Computed values

Formula, Space group, Case, Theory, Remark, "ΔP_min, lowest principal value of the transition-state elastic dipole tensor less the orientational average of the ground-state one (P > 0 for expansion) [eV]", Intermediate principal value of the saddle-point elastic dipole tensor relative to the orientation-averaged ground state (positive = expansive) [eV], "ΔP_max, largest principal elastic dipole of the transition state after subtracting the orientation-averaged ground-state dipole (positive for dilatation of the crystal) [eV]"
cubic InP, "F-43m, No. 216", "Cl diffusing interstitially, path: the lowest for long-range travel, charge -1", r2SCAN, this method missed its lab check, -2.6, -0.6, 7.2